| crystal | space group | system | functional | remark | CBM depth below vacuum [eV] | observed |
|---|---|---|---|---|---|---|
| (010) MgSnO2 surface | P2_1/m | 7.0 Å film | GGA-PBEsol | - | 2.9 | - |
| 4H-SnS2 | P63mc | sheet, 1 layer | HSE06@PBE | - | 4.9 | SnS2 (P-3m1): electron affinity 4.16 eV (single crystal, 300 K, slight surface contamination, possible band bending, XPS and IPES) |
| (11-20) In2Ga3P5 surface | R3m | 5.9 Å film | GGA-PBEsol | - | 4.9 | - |
| 1T-PtSe2 | P-3m1 | two-dimensional structure, 2 layers | optB88-vdW | - | 4.8 | - |
| Al2TeSe | - | two-dimensional structure | HSE06+D3(BJ) | doubtful | 3.4 | - |
| Hf2SSe2Te | Pm | sheet, 2 layers | LDA | - | 5.2 | - |
| (0001) Al2O3 surface | P3_121 | 5.5 Å film | LDA | - | 3.8 | Al2O3 (phase not stated): electron affinity 1.35 eV |
| diamond (C) | - | (110) facet, 13.8 Å film, hydrogen-capped | r²SCAN | - | 0.6 | - |
| (0001) GaInO3 surface | R-3 | 18.8 Å film | PBE0@PBE | - | 3.9 | - |
| (001) orthorhombic LaScO3 surface | - | 5.6 Å film | GGA-PBEsol | - | 2.1 | - |
| Ga2NAs | R3m | (11-20) surface, 5.5 Å film | GGA-PBE | - | 4.6 | - |
| BAlP2 | R3m | (11-20) surface, 8.8 Å film | HSE06 | - | 4.3 | - |
| Cd2ZnSe3 | I-4m2 | (100) surface, 6.4 Å film | TPSS | - | 4.0 | - |
| BiSbI6 | P312 | sheet, 1 layer | PBE+D3(BJ) | - | 3.9 | - |
| HgSO4 | Pmn21 | sheet, 2 layers | PBE+D3(BJ) | - | 5.3 | - |
| GeSb2Te4 | R3m | sheet, 1 layer | HSE06 | doubtful | 4.1 | - |
| SnBiSbTe4 | - | neutral Te vacancy defect (next to 3 Bi and 3 Sn) in a sheet, 28-atom cell | GGA-PBEsol | doubtful | 4.4 | - |
| (100) AlGa2PAs2 surface | Imm2 | 8.0 Å film | HSE06@PBE | - | 3.8 | - |
| (100) tetragonal ZrO2 surface | - | 10.8 Å film | LDA | - | 3.0 | ZrO2 (phase not stated): electron affinity 2.07 eV |
| (010) Pb2SnS3 surface | P2_1/m | 8.4 Å film | optB86b-vdW | - | 3.5 | - |
| (100) Ga5As2Sb3 surface | Imm2 | 8.4 Å film | GGA-PBEsol | - | 4.0 | - |
| (010) ZrTiO4 surface | P2_12_12 | 12.8 Å film | PBE+U | - | 3.7 | - |
| H2P2ZrO6 | - | neutral P vacancy defect in a sheet, 33-atom cell | GGA-PBE | doubtful | 5.2 | - |
| (010) Al2Se3 surface | Cc | 6.7 Å film | GGA-PBEsol | - | 3.9 | - |